First-principles data

monoclinic BaSrBi$_{4}$O$_{8}$ (Cm, #8) | DFT (LDA) | theoretical smallest direct gap: 2.583 eV
Mg2HgSSe2 (Cmc21) | DFT-PBEsol | hole mass (harmonic mean over directions): 0.417 m_e
hexagonal ScTe (scandium monotelluride) (P6$_{3}$/mmc, #194), (0001) in-plane biaxial strain of +2% | LDA (VWN) | density of states within about 0.2 eV of the Fermi level: 0.638 states/eV per atom
CaBi2O6 (P-31m), -1% biaxial strain in the (10-10) plane | DFT-HSE06 | electron effective mass: 0.37 m_e
ScPS2Se2 (P1) | DFT-HSE06 | lowest optical phonon at the zone centre (negative if imaginary): 59.66 cm⁻¹
Si7Ge2Sn5 (R3m) | PET-OMat-S (machine-learned potential) | elastic constant C44: 32.69 GPa | Poisson's ratio (Hill average): 0.233 | Vickers hardness (empirical estimate): 5.500 GPa | longitudinal speed of sound in a polycrystal: 4.965 km/s | transverse speed of sound in a polycrystal: 2.930 km/s | elastic Debye temperature: 325.6 K
HfZrPt2AlBi (I-4), +2% uniaxial deformation along [001], cell otherwise fixed | DFT-PBEsol | hole mass (harmonic mean over directions): 0.577 m_e | energy relative to the unstrained cell: 5.183 meV/atom | uniaxial stress, positive in tension: 3.940 GPa
FePd2Ni (I4/mmm) | PET-OMat-S (machine-learned potential) (remark: without LO-TO splitting) | highest zone-center phonon: 224 cm-1
rhombohedral ZnInAsSe (R3m, #160), (0001) in-plane biaxial strain of +1.5% | DFT-PBEsol | volume: 26.0 Å³/atom
orthorhombic C$_{2}$Si$_{3}$ (Imma, #74), under 1.5 GPa pressure | DFT-HSE06 | theoretical band gap: 0.00 eV
tetragonal Ru$_{3}$CoNiAl$_{5}$ (P4mm, #99) | DFT-PBEsol | formation energy: -0.65 eV/atom
orthorhombic Ca$_{2}$Ir$_{2}$Al (Immm, #71) | OFR2 (remark: doubtful: it includes the strain energy of another functional's geometry) | formation energy: -0.63 eV/atom